At the AM05 level, tetragonal Hf2CrZn in P4/mmm, No. 123 (in the Ti2CrZn lattice) shows a calculated bandgap energy of 0.00 eV.
At the TM level, trigonal CoAuCu4Sn6 in P-3m1, No. 164 (P = 20 GPa) shows a density of states within about 0.4 eV of the Fermi energy of 0.341 states/eV per atom.